Calculations on perovskite-phase SrZrO₃ with Hf occupying 6 of the Zr sites in 8 formula units (one quasi-random cell, stress-free, space group P21/m, pseudocubic axes a ≤ b ≤ c) with PBEsol (remark: the same calculation in PBEsol on the r2SCAN+rVV10 structure missed its lab check) yield an a-axis high-frequency permittivity ε∞ of 4.48, an ε∞ (E ∥ b) of 4.51 and an optical dielectric constant along the c axis of 4.51.
With HSE06, we obtain for the (V_Al–Sc_Al) defect complex in aluminum nitride (charge -1, spin 1, about Cs symmetry, nucleus: N with 4 Al at 1.88 to 1.90 Å, 2.9 Å from the atom with the most spin, mean of 2 alike) a ¹⁴N A-tensor eigenvalue of smallest magnitude of 0.79 MHz, an intermediate-magnitude principal value of the ¹⁴N hyperfine tensor of 0.80 MHz, a largest-magnitude principal value of the ¹⁴N hyperfine tensor of 3.89 MHz and a core spin-polarisation contribution to the ¹⁴N Fermi contact term of -0.93 MHz.
Calculations on the (Be_B–As_B) defect complex in cubic boron arsenide (No. 216) (in its lowest form at each charge) with HSE06 (remark: not checked against measurements) yield a transition level ε(0/-) measured from the VBM of 1.63 eV, a pressure coefficient of the (0/-1) charge transition level with respect to the valence band edge of 2 meV/GPa and a pressure coefficient of EC − ε(0/-1) of -9 meV/GPa.
Calculations on the reaction O-AlMe(OiPr)* + H2O → O-Al(OH)(OiPr)* + CH4 (co-reactant's ligand exchange; following O-H* + AlMe2(OiPr) → O-AlMe(OiPr)* + CH4; the grafted Al is bonded to one O and one OH of the surface) on hydroxylated HfO₂ (monoclinic) (1̄11), 2.3 terminal + 2.3 bridging OH/nm^2 (1.31 nm² cell) with r2SCAN+rVV10 (remark: this method missed its lab check on barriers; a higher saddle may lie on the way; the barrier may be largely the molecule's release from another site) yield a forward reaction barrier from the adsorbed state of 1.76 eV, an ETS relative to separated reactants of 0.34 eV and a reverse reaction barrier relative to the adsorbed product state of 2.10 eV.
Calculations on the aqueous-phase oxidation of In(OH)₂(H₂O)-NH₂ (a model cluster for InN) with Br₂ at the In-N bond (3 further explicit waters, etchant at 1 mol/L, multistep oxidation) with ωB97M-V/SMD//B3LYP-D4 (remark: this method missed its lab check; includes the metal's uptake of water; the metal may hold too few waters) yield a relative Gibbs energy of the pre-reactive complex (25 °C, separated reactants as zero) of 17.4 kJ/mol, a ΔG_INT1 vs. separate reactants (bond unbroken, no new ligand other than H2O on the metal, 25 °C) of -9.8 kJ/mol, a Gibbs energy of the third transition state relative to the separated reactants (In-Br forms and In-O breaks, 25 °C) of -10.4 kJ/mol, a Gibbs energy of the third intermediate relative to the separated reactants (with the bond whole and a new group other than water on the metal after the oxidant has split, 25 °C) of -45.7 kJ/mol and a TS4 Gibbs energy ΔG referenced to the separate reactants at 25 °C (In–N bond rupture) of -21.4 kJ/mol.
Calculations on the aqueous equilibrium [Cu(C2H4NO2)2(H2O)2] + C2H4NO2⁻ ⇌ [Cu(C2H4NO2)3]⁻ + 2 H2O (ligand, in any protonation state: glycinate) with ωB97M-V/SMD//B3LYP-D4 with 12 explicit outer waters (remark: this method missed its lab check; the method's mean absolute error on like measurements is 2.5 log units) yield a decadic logarithm of the complexation constant at 25 °C of -0.1 and a standard molar Gibbs energy of reaction at 25 °C of 0.4 kJ/mol.
Calculations on the (Mg_Si–F_O) defect complex in α-quartz silica (net spin 1 μB at charge 0 and 0 μB at charge -1) with DD-r2SCAN (remark: from an extrapolated curve; such barriers missed their lab check, and real ones can be far lower) yield a classical activation energy for hole capture at charge -1, from the CC diagram of 0.93 eV.
With HISS, we obtain for the (V_Si–Ti_Si) defect complex in 4H-silicon carbide (on the hexagonal site of Si and the quasi-cubic site of Si, net spin 2 μB at charge -2 and 1 μB at charge -3) (remark: such values missed their lab check) a FWHM at 0 K of the luminescence from hole capture by a centre of charge -3 of 0.42 eV.